Calculated properties

Crystal  Case  Functional  Remark  Desorption energy of the etch product [eV]
MgF2(110)  reaction Mg(THF)* + 2 F* → Mg vacancy + MgF2(THF)(g) at a top Mg atom (originally bonded to 5 F), 1.58 nm² cell  HSE06-D3(BJ)//r2SCAN+rVV10  not checked against measurements  6.06
amorphous ZrF4  reaction Zr(py)2* + 4 F* → Zr vacancy + ZrF4(py)2(g) (py = pyridine) at a top Zr atom (originally bonded to 6 F), 1.39 nm² cell  rev-vdW-DF2//r2SCAN+rVV10  not checked against measurements; one site of one small amorphous model  3.24
LaCl3(10-10)  reaction LaH* + 2 Cl* → La vacancy + LaHCl2(g) at a top La atom (originally bonded to 8 Cl), 1.96 nm² cell  rev-vdW-DF2//r2SCAN+rVV10  not checked against measurements  4.69
alpha-AlF3 (01-12), 5-fold coordinated site  reaction Al(OiPr)3* → Al vacancy + Al(OiPr)3(g) at a top Al atom (originally bonded to 5 F), 1.92 nm² cell  HSE06-D3(BJ)//r2SCAN+rVV10  not checked against measurements; a state may be metastable  4.93